Computed values

arsenic telluride (As2Te3) (C2/m), uniaxial [100] strain of -0.8%
functional: HSE06@PBE
calculated smallest valence-to-conduction band gap at the same k-point: 0.786 eV
measured: unstrained As2Te3 (C2/m): band gap = 1.0 eV (298 K)

ordered W0.75Mo0.25STe (Pm), uniaxial [010] strain of +3%
functional: PBE+D3(BJ)
density of electronic states g(E) within roughly 0.4 eV on either side of the Fermi level: 0.320 states/eV per atom
strain-induced change in total energy: 8.153 meV/atom
uniaxial stress σ (positive in tension): 3.841 GPa